* an O vacancy near the interface of amorphous Al2O3 on amorphous InGa3Zn2O8, 1.6 Å into the amorphous InGa3Zn2O8 from interface 2, at a site bonded to 1 Ga + 2 Zn: HISS (remark: one site in one model; a metastable level in HSE06; the glass itself may hold the carrier; the same calculation in HSE06 missed its lab check) thermodynamic transition level ε(+1/0) relative to the valence band maximum of amorphous InGa3Zn2O8 3.16 eV
* interstitial H near the interface of amorphous HfO2 on amorphous InGa3Zn2O8, 0.9 Å into the amorphous InGa3Zn2O8 from interface 2, bonded to 1 O at charge +1, bonded to 1 Hf + 2 Zn at charge -1: HISS (remark: one site in one model; one charge is only metastable; the glass itself may hold the carrier; the same calculation in HSE06 missed its lab check) thermodynamic transition level ε(+1/-1) relative to the valence band maximum of amorphous InGa3Zn2O8 4.12 eV